Calculated properties

[r²SCAN] Nd6Pd13Zn4 (space group No. 229): electric field gradient Vzz at Zn = 7.78 ×10²¹ V/m², asymmetry parameter η of the Zn EFG tensor = 0.00, abs(CQ) for Zn = 23.0 MHz, highest pure quadrupole resonance frequency of zinc = 6.89 MHz
[r2SCAN+U] MnSnF6 (space group No. 148): electric field gradient Vzz at Mn = -0.69 ×10²¹ V/m², asymmetry parameter η of the Mn EFG tensor = 0.02, abs(CQ) for Mn = 5.50 MHz, highest pure quadrupole resonance frequency of manganese = 1.65 MHz, electric field gradient Vzz at Sn = -0.91 ×10²¹ V/m², asymmetry parameter η of the Sn EFG tensor = 0.00
[r²SCAN] 2H-silver gallium oxide (space group No. 194): electric field gradient Vzz at O = 2.62 ×10²¹ V/m², asymmetry parameter η of the O EFG tensor = 0.00, abs(CQ) for O = 1.62 MHz, highest pure quadrupole resonance frequency of oxygen = 0.487 MHz
[r²SCAN] CsKGeF6 (space group No. 149): electric field gradient Vzz at Cs = -1.83 ×10²¹ V/m², asymmetry parameter η of the Cs EFG tensor = 0.00, abs(CQ) for Cs = 0.151 MHz, highest pure quadrupole resonance frequency of cesium = 0.032 MHz, electric field gradient Vzz at K = 3.14 ×10²¹ V/m², asymmetry parameter η of the K EFG tensor = 0.00
[r²SCAN] Ti4CrTc5 (space group P4/mmm): electric field gradient Vzz at Cr = -1.36 ×10²¹ V/m², asymmetry parameter η of the Cr EFG tensor = 0.00, abs(CQ) for Cr = 4.94 MHz, highest pure quadrupole resonance frequency of chromium = 2.47 MHz
[r²SCAN] Dy2NiAs2 (space group P63/mmc): electric field gradient Vzz at Ni = 3.63 ×10²¹ V/m², asymmetry parameter η of the Ni EFG tensor = 0.00, abs(CQ) for Ni = 14.2 MHz, highest pure quadrupole resonance frequency of nickel = 7.11 MHz
[r2SCAN+rVV10] AgCoTe2 (space group R-3m): electric field gradient Vzz at Ag = -17.3 ×10²¹ V/m², asymmetry parameter η of the Ag EFG tensor = 0.00, electric field gradient Vzz at Co = 4.51 ×10²¹ V/m², asymmetry parameter η of the Co EFG tensor = 0.00, abs(CQ) for Co = 45.8 MHz, highest pure quadrupole resonance frequency of cobalt = 9.82 MHz
[r²SCAN] Sc6Zn2CO (space group No. 225): electric field gradient Vzz at Sc = -5.53 ×10²¹ V/m², asymmetry parameter η of the Sc EFG tensor = 0.00, abs(CQ) for Sc = 29.4 MHz, highest pure quadrupole resonance frequency of scandium = 6.31 MHz, electric field gradient Vzz at Zn = 0.00 ×10²¹ V/m², electric field gradient Vzz at C = 0.00 ×10²¹ V/m²
[r²SCAN] Sc2SnO2 (space group No. 139): electric field gradient Vzz at O = 1.28 ×10²¹ V/m², asymmetry parameter η of the O EFG tensor = 0.00, abs(CQ) for O = 0.793 MHz, highest pure quadrupole resonance frequency of oxygen = 0.238 MHz
[r²SCAN] Co5AuS8 (space group F-43m): electric field gradient Vzz at Au = 0.00 ×10²¹ V/m²
[r²SCAN] Rh2CoSn (space group No. 139): electric field gradient Vzz at Sn = -1.62 ×10²¹ V/m², asymmetry parameter η of the Sn EFG tensor = 0.00
[r²SCAN] ZrAgZn (space group No. 187): electric field gradient Vzz at Zr = 1.82 ×10²¹ V/m², asymmetry parameter η of the Zr EFG tensor = 0.00, abs(CQ) for Zr = 7.76 MHz, highest pure quadrupole resonance frequency of zirconium = 2.33 MHz, electric field gradient Vzz at Ag = 7.26 ×10²¹ V/m², asymmetry parameter η of the Ag EFG tensor = 0.00